Simulation summary

Task: estimate the Meep, on r2SCAN+U with the gap of HSE06 result for Mg$_3$NiO$_4$ (Pm-3m, no. 221).
Answer: wire-grid ER (193 nm) 8.8 dB and transmittance of the wire-grid polarizer at 193 nm 49 %

Task: estimate the Meep, on r2SCAN+rVV10 with the gap of HSE06 result for K$_2$Si$_2$S$_5$ (C2/c, no. 15).
Answer: wire-grid ER (193 nm) 34.2 dB and transmittance of the wire-grid polarizer at 193 nm 26 %

Task: estimate the Meep, on r2SCAN+rVV10 result for indium(III) antimonide-IV (Cmcm, no. 63).
Answer: wire-grid ER (193 nm) 8.9 dB and transmittance of the wire-grid polarizer at 193 nm 27 %

Q: What does Meep, on r2SCAN+rVV10 give for Sb2SeCl (R-3m)?
A: The wire-grid ER (193 nm) is 7.6 dB and the transmittance of the wire-grid polarizer at 193 nm is 25 %.

Task: estimate the Meep, on r2SCAN with the gap of HSE06 result for beta-silicon carbide (gap: HSE06, wavelength: 193, period: 100, width: 30, height: 300).
Answer: wire-grid ER (193 nm) 23.2 dB and transmittance of the wire-grid polarizer at 193 nm 0.00 %

Q: What does Meep, on r2SCAN give for Dy$_3$NiSn$_3$ (Imm2, no. 44)?
A: The wire-grid ER (193 nm) is 16.2 dB and the transmittance of the wire-grid polarizer at 193 nm is 30 %.

Q: What does Meep, on r2SCAN with the gap of HSE06 give for CdInAsS (R3m, no. 160)?
A: The wire-grid ER (193 nm) is 25.0 dB and the transmittance of the wire-grid polarizer at 193 nm is 29 %.

Task: estimate the Meep, on r2SCAN with the gap of HSE06 result for Ba$_2$BiNbO$_6$ (R-3, no. 148).
Answer: wire-grid ER (193 nm) 28.8 dB and transmittance of the wire-grid polarizer at 193 nm 27 %

Q: What does Meep, on r2SCAN+rVV10 give for In$_4$SbS$_8$ (Cm, no. 8)?
A: The wire-grid ER (193 nm) is 27.8 dB and the transmittance of the wire-grid polarizer at 193 nm is 28 %.

Q: What does Meep, on r2SCAN with the gap of HSE06 give for PrCO (C2/m, no. 12)?
A: The wire-grid ER (193 nm) is 44.5 dB and the transmittance of the wire-grid polarizer at 193 nm is 14 %.

Q: What does Meep, on r2SCAN+U with the gap of HSE06 give for CaNi$_3$(CO$_3$)$_4$ (R32, no. 155)?
A: The wire-grid ER (193 nm) is 8.5 dB and the transmittance of the wire-grid polarizer at 193 nm is 59 %.

Task: estimate the Meep, on r2SCAN result for Cu3Au13 (Amm2).
Answer: wire-grid ER (193 nm) 18.5 dB and transmittance of the wire-grid polarizer at 193 nm 27 %